{"compound": "strontianite (strontium carbonate)", "method": "GLLB-SC", "remark": "doubtful", "harmonic average of the effective mass of holes over crystal directions [mₑ]": 2.924}